Crystal, Method, Remark, Result
Sr (0001)/Ar (111), r2SCAN+rVV10, -, shortest interatomic distance across the interface 4.39 Å; interface dipole 0.481 eV
YCu5 (0001)/AlInAs2 (001) [zincblende (100)], r2SCAN+rVV10, -, shortest interatomic distance across the interface 2.34 Å; interface dipole 0.237 eV
"Au (111)/CuAlS2 (110) contact, lattice match 2", r2SCAN+rVV10 with HSE06 band edges, this method failed a lab check: a barrier's change between two metals on one substrate, φ_Bn 2.03 eV; φ_Bp 1.11 eV
a-La0.6Si0.4O1.46N0.16–GaN interface, DFT (r2SCAN), a learned potential made the glass, dielectric film density 4.96 g cm⁻³; high-frequency dielectric constant of the insulator 3.58
Mo2C (101)/RbN3 (100) contact, r2SCAN+rVV10 with HSE06 band edges, this method failed a lab check: a barrier's change between two metals on one substrate, φ_Bn 1.85 eV; φ_Bp 3.71 eV
KCl (100)/MgGeAs2 (001), r2SCAN+rVV10, -, interfacial work of separation 0.413 J/m2; shortest interatomic distance across the interface 2.48 Å; interface dipole -2.05 eV
"Ag (100)/Mg2SiO4 (101), lattice match 2", r2SCAN+rVV10, this method failed a lab check: work of separation, interfacial work of separation 0.982 J/m2
SrO (100)/cubic GeTe (100), r2SCAN+rVV10, -, interfacial work of separation 0.666 J/m2; shortest interatomic distance across the interface 1.85 Å; interface dipole -2.01 eV
WSe2 (0001)/KAgO (101) junction, r2SCAN+rVV10 with HSE06 band edges, -, VBO (WSe2 − KAgO) -0.267 eV; CBO (WSe2 − KAgO) -1.81 eV
P4/mmm PdHg(110) on P4mm PbTiO3(100), r2SCAN+rVV10 with HSE06 band edges, this method failed a lab check: a barrier's change between two metals on one substrate, φ_Bn 0.416 eV; φ_Bp 2.44 eV
"GaP (111)B/Sb2Te3 (0001), lattice match 2", r2SCAN+rVV10, -, interfacial work of separation 0.448 J/m2; shortest interatomic distance across the interface 2.65 Å; interface dipole 0.466 eV
AlGaN (Al content 43.75%)/AlN on AlN(0001), HSE06 + SOC, -, CBO (AlN − Al0.4375Ga0.5625N) 0.896 eV; calculated E_g(Al0.4375Ga0.5625N) 4.26 eV; calculated E_g(AlN) 5.64 eV